DFT results

Formula & Symmetry & Case & Functional & Remark & Result & experiment \\
\hline
ordered Sc0.5In0.5N(110) slab & P4/mmm, #123 & film thickness 9.2 Å & PBE & - & mean nearest-neighbor separation 2.232 Å; slab thickness d between the centres of the outermost atoms 7.013 Å; minimum distance between any two atoms 2.151 Å & - \\
GeSi2N4 & Cc & - & PBE & - & a-axis length 6.601 Å; unit-cell edge length b 9.420 Å; cell length c 5.740 Å & - \\
FeNi6Sb & P4/mmm, #123 & neutral iron vacancy (V_Fe), pure-element reservoirs, 32-atom supercell & PET-OMat-S (machine-learned potential) & - & formation energy 1.75 eV & - \\
willemite-II silicon nitride & - & carbon replacing nitrogen (C_N), 1 out of 16 & PBE0@PBE & doubtful & computed max. energy gap near E_F 2.974 eV & undoped Si3N4 (amorphous): band gap 5.0 eV (298 K) \\